ωB97M-V/SMD//B3LYP-D4 run on OH⁻ attack on Si(GeH3)F2–H (molecular model of SiGe) in water with rupture of the Si–H bond, 3 additional explicit water molecules, 1 M etchant, associative mechanism (remark: this method missed its lab check; the change with temperature is unreliable; another path, with a much lower barrier, may be taken instead) finished: Gibbs energy of activation at 80 °C taken as the largest increase from the reactants or any preceding minimum = 76.0 kJ mol⁻¹, decadic logarithm of the Eyring–Polanyi rate per bond in s⁻¹ at 80 °C with etchant at 1 mol dm⁻³ = 1.6
transition-state theory on RPBE//r2SCAN+rVV10 run on Si(100)-(2×1) passivated with one Cl per dimer atom (two per dimer), etch step (*Si)GeCl3 → *SiCl + GeCl2(g) (GeCl2 leaving; once the site has reacted with 2 Cl2; Ge in place of the reacting Si atom), A = 1.18 nm² per surface cell (remark: r2SCAN+rVV10 missed its lab check on barriers; includes the strain of a crowded layer) finished: base-10 logarithm of the forward rate constant in s⁻¹ at 25 °C, with an intermediate as the initial state = 6.2, base-10 logarithm of the forward rate constant in s⁻¹ at 250 °C, with an intermediate as the initial state = 9.0, base-10 logarithm of the forward rate constant in s⁻¹ at 600 °C, with an intermediate as the initial state = 10.5
rev-vdW-DF2 run on an adlayer of cod on Si-terminated IrSi(011) (axes b < a < c), 1.57 nm² cell, cod: 1,5-cyclooctadiene finished: work function at a coverage of 2.5 per nm² = 4.17 eV, average Bader charge per adsorbate at a coverage of 2.5 nm⁻² = -1.27 e, work function at a coverage of 3.2 per nm² = 4.33 eV, average Bader charge per adsorbate at a coverage of 3.2 nm⁻² = -0.77 e, work function at a coverage of 3.8 per nm² = 4.30 eV, average Bader charge per adsorbate at a coverage of 3.8 nm⁻² = -0.83 e
PBE0-D3(BJ)//ωB97X-D3(BJ) run on gas-phase ion-pair dissociation e⁻ + CClBr2 → CBr2⁺ + Cl⁻ + e⁻ (remark: not checked against measurements) finished: thermodynamic threshold (T = 0 K) = 8.28 eV
HSE06 hybrid DFT run on 4H-SiC, Sc dopant on a Si site, 2a site, CN = 4 (C), d_avg = 1.88 Å (remark: not checked against measurements) finished: PL FWHM (300 K, electron capture, initial charge 0) = 0.49 eV
GGA-PBEsol run on Ge(100)-(2×1) with 0.5 ML OH and 0.5 ML H (one of each on every dimer, OH all on one side of the row), band of the O-H stretch of OH bonded to Ge (4 modes per cell), A_cell = 1.3 nm² (remark: not checked against measurements) finished: out-of-plane IR intensity per cell = 66 km/mol
PW6B95-D3(BJ)//ωB97X-D3(BJ) run on gas-phase activation of NH3 by Rh(acac)(CO) to give the oxidative-addition product RhH(acac)(NH2)(CO), acac: acetylacetonate (remark: the same calculation in ωB97M-V missed its lab check on activation energies) finished: 298 K activation enthalpy for the singlet channel measured from the separated-reactant asymptote = 5.1 kJ mol⁻¹
vdW-DF2 run on atomic F adsorbed on bare TaC(100), coverage 0.78 per nm² finished: shortest adsorbate–surface F–Ta distance = 1.95 angstrom